{"formula": "Ag7Cu2", "sg": "I4/mmm, tetragonal", "xc": "EAM (force field)", "volume [Å3/atom]": 16.1}
{"formula": "Zr3Au5", "sg": "P4/mmm, tetragonal", "xc": "r2SCAN meta-GGA", "volume [Å3/atom]": 19.1}
{"formula": "ZrPd6Ga", "sg": "Amm2", "xc": "PET-OMAD-S (machine-learned potential)", "volume [Å3/atom]": 15.0}
{"formula": "Pt3Pd2In", "sg": "Fddd, orthorhombic", "case": "external pressure of 2.5 GPa", "xc": "MACE-MPA-0 (machine-learned potential)", "volume [Å3/atom]": 16.0}
{"formula": "Cd2Mg3S3Se2", "sg": "Imm2", "case": "-1.6% biaxial strain in the (010) plane", "xc": "PET-MAD-S 1.6+D3(BJ) (machine-learned potential)", "volume [Å3/atom]": 24.2}
{"formula": "NaCu2AsSe4", "sg": "P-42m, tetragonal", "xc": "DFT (PBEsol)", "volume [Å3/atom]": 23.2}
{"formula": "RuCo3Si8", "sg": "Cmmm", "case": "at 12 GPa", "xc": "PET-OMat-S (machine-learned potential)", "volume [Å3/atom]": 12.7}
{"formula": "LaZrPd6", "sg": "P4/mmm", "case": "+0.75% uniaxial strain along [100]", "xc": "r²SCAN-L", "volume [Å3/atom]": 17.6}
{"formula": "Co7Ni2Cu", "sg": "P3m1, trigonal", "case": "under uniaxial strain of -1.2% in the [0001] direction", "xc": "DFT (PBEsol)", "volume [Å3/atom]": 10.4}
{"formula": "CdHg7Te8", "sg": "C2/m", "case": "at 1 GPa", "xc": "DFT (PBEsol)", "volume [Å3/atom]": 26.7}
{"formula": "Y4Hf3Zr3O18", "sg": "Cm, monoclinic", "xc": "r2SCAN meta-GGA", "volume [Å3/atom]": 14.1}
{"formula": "L12 Ni3Al", "case": "under uniaxial strain of +1.6% in the [111] direction", "xc": "PET-OMat-S (machine-learned potential)", "volume [Å3/atom]": 11.3}